{"formula": "orthorhombic ordered Sn0.375Si0.625", "sg": "Pmm2", "case": "neutral Si antisite on the Sn site (site 1 of 3), 32-atom cell, Si-rich", "xc": "DFT (PBEsol)", "defect formation energy [eV]": 0.22}